DFT results

LAK on r2SCAN geometries gives an In atom (bonded to 4 O; to 5 O without the defect; 3.28 Å from the defect) at an O vacancy holding one H (charge -1; as H on metal; the missing O was bonded to 1 In, 1 Ga and 1 Zn; nearest metals Zn at 1.6 Å, Ga at 2.0 Å, In at 2.5 Å, Ga at 3.2 Å and Zn at 3.7 Å) in low-density amorphous structure of InGaZnO4 at 4.75 grams per cubic centimetre (remark: such values missed their lab check, which had only other elements; a learned potential made the glass; metals trap two of the electrons, and in HSE06 such forms are almost never as stable as charge +1) a ¹¹⁵In nuclear quadrupole coupling constant (C_Q) of -242 MHz.
r2SCAN + T-matrix and Boltzmann transport predicts that N at a substitutional site in diamond (carbon) (charge state q = 0, spin S = 1/2, defect density 1×10²⁰ cm⁻³) (remark: this method missed its lab check; leaves out scattering by the defect's spin or reorientation) has a κ_L at 200 K of 2320 W/mK, a κ_L at 400 K of 819 W/mK and a κ_L at 600 K of 608 W/mK.
B2GP-PLYP-D3(BJ)//ωB97X-D3(BJ) predicts that the unimolecular decomposition of CHFBrI(g) to CHFBr(g) and I(g) (remark: not checked against measurements) has a 0 K bond dissociation energy of 2.04 eV.
CCSD(T)//ωB97X-D3(BJ) predicts that the gas-phase dissociative ionization e⁻ + ZrCl3(SMe) → ZrCl2(SMe)⁺ + Cl + 2 e⁻ (remark: not checked against measurements) has a thermochemical onset at 0 K of 12.23 eV.